Q: What does GGA-PBEsol give for a neutral Co-on-Si antisite (next to 4 Co) in nickel cobalt silicide (NiCo₃Si₈) (Cmmm) (relative to the pure elements, supercell of 24 atoms)?
A: The formation enthalpy is 1.29 eV.

Q: What does GGA-PBE give for a neutral Ca-on-Pd antisite (next to 6 Ca and 3 Pb) in intermetallic CaPdPb (P6̄2m) (relative to the pure elements, supercell of 27 atoms) (remark: doubtful: it includes the strain energy of another functional's geometry)?
A: The formation enthalpy is 2.11 eV.